According to r2SCAN+rVV10, NiBTe3 in I4/mmm has a volume of 24 Å3/atom. According to r2SCAN, ZrNbMn3Al in P63mc has a volume of 16 Å3/atom.